Computed values

- BaCaSn2O6 in Pmn2_1, #31, neutral vacant O site (site 2 of 4), supercell size: 40 atoms, reference: pure elements: r²SCAN formation energy 4.67 eV
- Hf2ZrC2 in R-3m, #166, N on the C site, on 1 of 14 sublattice sites: r²SCAN lattice constant a 3.303 Å, lattice constant c 23.98 Å, mean distance from the doped site to its 6 nearest neighbours 2.304 Å, change in volume per atom -0.575 %
- Ti5In4, film, in (110) orientation,, approx. thickness 7 Å, Sn instead of the outermost In: r²SCAN work function 4.34 eV
- Se in Pm-3m, #221: r²SCAN bulk modulus 78 GPa [measured: Se (phase not stated): bulk modulus = 9.1 GPa (298 K, isothermal)]